Cs2TlH3F6 (space group C2/m, monoclinic) was studied in rev-vdW-DF2, where its calculated band gap equals 5.02 eV.

Ti3VC2N2 (space group Cm, monoclinic) was studied in WC, where its calculated band gap equals 0.00 eV.

ordered Mg0.5Cd1.5Cu3Ga (space group P3m1, trigonal) was studied in hybrid DFT (HSE06), where its calculated band gap equals 0.00 eV.

A (001) thin film of ScTiSi (about 7 Å thick (on the ordered crystal's own axes), with Zr for the outermost Sc) was studied in HSEsol, where its calculated band gap equals 0.00 eV.

a MnFeAs(110) slab (space group F-43m, cubic) (7.7 Å film) was studied in DFT (r2SCAN) (remark: doubtful), where its calculated band gap equals 0.00 eV.

BeZn2Hg2Te5 (space group P1, triclinic) was studied in HSEsol, where its calculated band gap equals 1.44 eV.

an Ir3Co4(11-20) slab (space group R-3m, rhombohedral) (6.6 Å film) was studied in DFT (LDA), where its calculated band gap equals 0.00 eV.

Within HSEsol, a Sc3NiGa3Ge2(10-10) slab (space group P-62m, hexagonal) (22.9 Å film) is found to have a calculated band gap of 0.00 eV.

Within HSE12, TaVFe (space group P4/nbm) is found to have a calculated band gap of 0.00 eV.

Within DFT-PBEsol, a Sr2MgBi2(110) slab (space group Cmc21, orthorhombic) (14.1 Å film) is found to have a calculated band gap of 0.44 eV.

Within hybrid DFT (HSE06), Ba2TeH2 (space group I4/mmm, tetragonal) is found to have a calculated band gap of 2.40 eV.

Within rev-vdW-DF2, the (110) surface of Zr4Ru (space group I4/m) (11.0 Å film) is found to have a calculated band gap of 0.00 eV.